DFT results

BiSbTe3 in P2/m, Cr on Sb's site, an ordered alloy | HSE06 (remark: this method missed its lab check) | most positive stable charge: 0.00 e | q_min (lowest stable charge state): -1 e
rutile TiO2 in P42/mnm, Tc on Ti's site, net spin 3 μB at charge -2 and 4 μB at charge -3 | HSE06 (remark: depends on the cell's size; such values missed their lab check) | 1D effective phonon energy ħΩ, charge -2, -2/-3 CCD: 35 meV | energy released on relaxing charge state -3 from the equilibrium geometry of charge state -2 to its own: 0.52 eV | mean number of phonons emitted (Huang–Rhys factor) on relaxing in charge state -3 from the charge -2 geometry: 11 | 1D effective phonon energy ħΩ, charge -3, -2/-3 CCD: 32 meV
Si0.5Ge0.5(100) surface with OH bound to the Si atom and H to the Ge atom of each dimer, on alternating sides of the row, F atom (bonded to Si of the surface) of reacted NF3 (split into F2N (on Ge) and F (on Si)), adsorbed at an areal density of 0.82/nm² | r²SCAN ΔSCF on r²SCAN+rVV10 geometries (remark: one random arrangement of the alloy; other products may be lower) | binding energy E_b of the fluorine 1s level with respect to the vacuum level of the surface without adsorbates (calibrated to one measured line): 690.10 eV
CNC(CH3)NC(a) → CNC(CH2)NC(a) + H(a) on the Ni(111) facet | RPBE//rev-vdW-DF2 | activation barrier relative to the adsorbed reactant: 2.08 eV
AuAl2 (purple plague) in Fm-3m, B interstitial, kick-out configuration with B on the Au site, in equilibrium with 1 bar B2H6 and 1 bar H2, provided no compound precipitates | r2SCAN (remark: not checked against measurements; the lowest interstitial has a host atom off its site, which may take a high barrier to reach) | log₁₀ c_eq (dissolved B atoms per host atom, T = 100 °C): -30.4 | log₁₀ c_eq (dissolved B atoms per host atom, T = 400 °C): -14.2 | log₁₀ c_eq (dissolved B atoms per host atom, T = 800 °C): -6.4
amorphous Al2O3 on amorphous InGaZnO4, O atom (bonded to 1 H at 0.98 Å and 2 In at 2.11 to 2.20 Å; bonded to the added H; 4.1 Å into the amorphous InGaZnO4 from the interface) at C on O's site with added H (charge +7; 2.8 Å into the amorphous InGaZnO4 from the interface) in a stack | HSE06 (remark: one small model of the interface; includes a wider rearrangement of the stack; an unsure alignment; atoms move off their sites) | q_IAO(O) in the ground state: -0.77 e
Cl/NH-terminated β-Si3N4(0001) (6.0 Cl/nm², 6.0 NH/nm²), etch step (*N)2(*NH)SiCl + HF(g) → (*N)2SiClF + *NH2 (HF breaking the Si-N back bond (to *NH)), 1.50 nm² slab model | HSE06-D3(BJ)//r²SCAN+rVV10 (remark: not checked against measurements) | ΔE_ads prior to reaction (< 0 when bound): -0.14 eV
gas-phase V(N(CH3)2)4 + N2H4 → V(N(CH3)2)3(NH2NH) + HN(CH3)2 | transition-state theory with Eckart tunneling on PW6B95-D3(BJ)//ωB97X-D3(BJ) (remark: the same calculation in ωB97M-V missed its lab check on rates; part of the path wasn't followed, so the barrier may be higher) | log10 of the high-pressure-limit rate constant (cm³ molecule⁻¹ s⁻¹) at 100 °C: -23.8 | log10 of the high-pressure-limit rate constant (cm³ molecule⁻¹ s⁻¹) at 200 °C: -21.9 | log10 of the high-pressure-limit rate constant (cm³ molecule⁻¹ s⁻¹) at 300 °C: -20.6 | log10 of the high-pressure-limit rate constant (cm³ molecule⁻¹ s⁻¹) at 400 °C: -19.6
gas-phase conversion of Ru(trimethylenemethane)(CO)2 to RuH(PH2)(trimethylenemethane)(CO)2 by oxidative addition of PH3, tmm: trimethylenemethane | ωB97X-D3(BJ) (remark: a species has a lower, rearranged form; a species is a high-lying triplet, not what would really form) | S(products) − S(reactants) at 298 K and 1 bar: -126.4 J/(mol K) | zero-point energy correction to the reaction enthalpy: -3.8 kJ/mol
wurtzite GaN in P63mc, Tc on Ga's site, charge +2, spin 1, about C3v symmetry | HSE06 | total spin population on the Ga atoms: 0.15 electrons | total spin population on the N atoms: 0.40 electrons | total spin population on the Tc atoms: 1.45 electrons
N2 adsorbed on O-precovered Ir(111) with 9.7 O atoms per nm², lateral cell area: 1.03 nm² | rev-vdW-DF2 (remark: this method missed its lab check on clean surfaces; the search may have missed a lower arrangement of the layer) | surface binding energy of the adsorbate, E_b (negative if bound): -0.13 eV
α-cristobalite SiO2(101) with a single-silanol density of 4.9 nm⁻², band of the Si-O stretch of OH bonded to Si (one mode per cell) at the reacting site after the step B-O-H* + Hf(NMe2)4 → B-O-Hf(NMe2)3* + HNMe2 (earlier: BCl3 binds at O-H and loses Cl as HCl, then H2O replaces the grafted group's Cl with OH, releasing HCl (twice)), A_cell = 1.6 nm² | rev-vdW-DF2 (remark: such values missed their lab check in r2SCAN+rVV10; the product may have lower forms) | harmonic vibrational wavenumber ν̃: 949 1/cm
a-InGaZnO (In:Ga:Zn = 1:4:1), O atom (bonded to 2 Ga and 1 Zn; to 2 Ga and 2 Zn without the defect; 2.75 Å from the defect) at an O vacancy holding two H (charge +2; as one H on metal and a hydroxyl; the missing O was bonded to 1 In, 1 Ga and 2 Zn; nearest metals Zn at 1.9 Å, Zn at 2.0 Å, Ga at 2.2 Å, In at 2.4 Å and Ga at 3.5 Å) | r2SCAN (remark: not checked against measurements; a learned potential made the glass; the structure isn't a minimum in HSE06; without the cell's charged background, about 0.2 eV higher per unit of positive charge; with the core hole its sign may differ) | initial-state O 1s binding energy relative to the average for oxygen in the defect-free film: 0.23 eV | ΔE_B(O 1s, initial state) with respect to the same site in the defect-free cell: -0.19 eV
amorphous-phase Al2O3, θ(F) = 7.2 nm⁻², ligand transfer F* + B(CH3)3 → CH3* + BF(CH3)2, which hands CH3 to a top Al atom (originally bonded to 2 O and 2 F), A = 1.11 nm² per surface cell | ωB97M-V//r²SCAN+rVV10 (remark: r2SCAN+rVV10 missed its lab check on barriers; a more strongly bound state lies off this path; one patch of a glass that a learned potential made; the surface is metastable, as it has a lower form) | maximum energy climb along the path through desorption, from any state to a later one: 0.71 eV
amorphous oxide of In and Zn in the atomic ratio 1:1, O atom (bonded to 3 In and 1 Zn at 2.06 to 2.30 Å), defect-free quenched configuration #6 | r²SCAN with semicore states (remark: such values missed their lab check; a learned potential made the glass) | electric quadrupole coupling constant C_Q of the O-17 nucleus: -1.86 MHz
Ge(100)-(2×1):H with one H per dimer atom, etch step (*Ge)GeBr3 → *GeBr + GeBr2(g) (GeBr2 leaving; once the site has reacted with 2 HBr), 1.28 nm² slab model | HSE06-D3(BJ)//r²SCAN+rVV10 (remark: r2SCAN+rVV10 missed its lab check on barriers; the products lie above the transition state; the saddle covers only part of the step) | activation energy: 0.71 eV | overall activation barrier including desorption (largest uphill energy difference from any state to a later one): 1.29 eV
the reaction H2* → 2 H* on Ru(10-15) precovered with 1.8 dmpd per nm², 1.69 nm² cell, dmpd: 2,4-dimethylpentadienyl | harmonic transition-state theory on RPBE//rev-vdW-DF2 | 300 °C reverse rate constant per site at unit coverages, log10(k/s⁻¹): 6.1
reduced-density amorphous InGaZnO4 (ρ = 5.53 g cm⁻³), In atom (neighbours O at 2.07, 2.12, 2.18 and 2.34 Å; nearest metal Ga at 3.28 Å; 2.12 Å from the defect) with the most spin in its sphere at an O vacancy with one H 2.6 Å away (charge 0; as H on metal; the missing O was bonded to 4 In; the metals nearest to the vacant site are In at 2.1 Å, In at 2.2 Å, In at 2.6 Å, In at 2.7 Å and Ga at 3.6 Å) | HSE06 on r²SCAN geometries (remark: not checked against measurements; a learned potential made the glass; this method's Ga and In couplings were 30 to 70% too small in two measured radicals; the isotropic part lacks core polarization; this form is never the stable one in HSE06) | isotropic hyperfine interaction with the indium-115 nucleus: 2871 MHz | weakest principal hyperfine coupling to the indium-115 nucleus: 2776 MHz | A_mid(¹¹⁵In) (hyperfine principal value of intermediate magnitude): 2779 MHz | principal hyperfine parameter A_ii of ¹¹⁵In (largest in magnitude): 3056 MHz
OSG (SiCOH) with one methyl group per Si atom (modeled as Si22C22O33H66), reaction Si-O + H2S → Si-SH + H-O of one molecule with one Si-O bond, min. found across such bonds | r²SCAN on r²SCAN+rVV10 geometries (remark: barely checked against measurements; the glass is a bond-switching model; probably about 0.2 eV too low, to judge by coupled cluster on molecules) | energy of the activated complex relative to the free gas and the bare glass: 1.60 eV
[Cd(C2H7NO)(OH)(H2O)4]⁺ dissolved in water, octahedral, singlet, ligand bound by 1 amine N, protonated at alcohol O; ligand, in any protonation state: ethanolamine | ωB97M-V/SMD//B3LYP-D4 with no outer waters | Cd IAO atomic charge: 1.55 e | intrinsic atomic orbital charge on the ethanolamine ligand: 0.04 e | IAO charge on the hydroxide ligand: -0.73 e | average H2O ligand charge (IAO): 0.03 e | max q_IAO(H): 0.428 e
the reaction CCHCHCC* → CHCHC* + C2* on Sc/Si-terminated ScSi(010) (axes c < a < b) | harmonic transition-state theory on r²SCAN+rVV10//rev-vdW-DF2 (remark: the same calculation in rev-vdW-DF2 missed its lab check on barriers) | log10(k_f/s⁻¹) at 200 °C: 3.1 | log10(k_f/s⁻¹) at 300 °C: 4.9 | log10(k_f/s⁻¹) at 400 °C: 6.1 | 300 °C reverse rate constant per site at unit coverages, log10(k/s⁻¹): 1.7
transition state 1 of aqueous Ge-Si bond cleavage in GeH3-SiH3, modelling SiGe, by OH⁻ as the attacking anion with N(CH3)4⁺ as the cation, 3 further explicit waters, etchant at 1 mol/L, its parts already together, direct path with no adduct; at this point: Ge-O forms and Ge-Si breaks | ωB97M-V/SMD//B3LYP-D4 | Ge-Si WBO (bond to leaving group): 0.33 | IAO partial charge of the central Ge: 0.69 e | IAO atomic charge on the departing Si atom: -0.19 e | Wiberg index of the developing Ge···O bond: 0.57
amorphous oxide of In and Ga in the atomic ratio 1:5, O atom (bonded to 1 In and 2 Ga; 1.70 Å from the defect) at interstitial H (charge -1; as a hydroxyl; nearest metals Ga at 2.4 Å, In at 2.6 Å, Ga at 2.6 Å, Ga at 2.9 Å and In at 3.2 Å) | r2SCAN (remark: such values missed their lab check; a learned potential made the glass; metals trap two of the electrons, and in HSE06 such forms are almost never as stable as charge +1; includes a lasting rearrangement of the glass) | electric quadrupole coupling constant C_Q of the O-17 nucleus: 4.49 MHz | η_Q: 0.64
silicon-I, S–Ni defect pair (S_Si–Ni_i), charge +1, spin 1/2, about C1 symmetry, nucleus: Si with 4 Si at 2.34 to 2.35 Å, 5.23 Å from the atom with the most spin | HSE06 (remark: the isotropic part lacks core polarization) | A_iso(²⁹Si): -19.4 MHz | axial component b of the ²⁹Si hyperfine tensor (A∥ = a + 2b): -1.39 MHz